DFT results

At the hybrid DFT (HSE06) level, N<sub>3</sub>O<sub>9</sub>Tl [#167] shows a computed smallest direct gap of 3.01 eV, a calculated density of 2.68 g/cc and an energy relative to competing phases of 7 meV/atom.